crystal; space group; case; functional; theoretical band gap [eV]; expt.
hexagonal CaAgAs; P63/mmc; +2% [11-20] uniaxial strain; LDA; 0.00; -
NbCo; Pm-3m; -; LDA (VWN); 0.00; -
ordered W0.5Mo0.5VO5; -; two-dimensional (2D) nanosheet, +1% in-plane biaxial strain; HSEsol; 2.52; -
monoclinic ordered Ge0.75Si0.25O2; P2; (001) biaxial strain, ε = +1%; PBE0@PBE; 5.10; -
orthorhombic perovskite BaTiO3; -; -; GW (G0W0 from PBE); 3.91; BaTiO3 (perovskite, P4mm): band gap = 3.22 eV
monoclinic ordered Hf0.5Zr0.5O2; P21/c; -; PBEsol; 3.73; -
tetragonal ordered Zr0.75Hf0.25O2; P-4m2; -; PBEsol; 4.07; -
monoclinic Sc3InAl2N6; C2; -3% [001] uniaxial strain; r²SCAN; 1.52; -